Simulation summary

We ran r2SCAN+rVV10 on the Cu4 P8 Si1 (231) surface in I4_1/a, no. 88 and found that its γ_surf is 1.06 J/m².

We ran r2SCAN+rVV10 on the (20-3) surface of C3AsN3F8 in C2/c (remark: perhaps lowered by a distortion) and found that its γ_surf is 0.14 J/m².